DFT results

HSE06+SOC run on Rb2Pt3S4 [Fmmm], holes in the valence band finished: S (600 K, doping 1e+18 cm⁻³) = 624 μV K⁻¹, S (600 K, doping 1e+19 cm⁻³) = 426 μV K⁻¹, S (600 K, doping 1e+20 cm⁻³) = 240 μV K⁻¹, S (600 K, doping 1e+21 cm⁻³) = 101 μV K⁻¹